Computed values

cadmium hexafluorozirconate (CdZrF6) in No. 225, (001) facet, 4.2 Å thin film by WC => calculated VBM–CBM gap 4.30 eV